DFT results

W2Cr3Mo [Amm2, no. 38] by HSEsol -> calculated E_gap 0.0 eV
CsAlC2S5O [P1] by HSE06 -> calculated E_gap 1.9 eV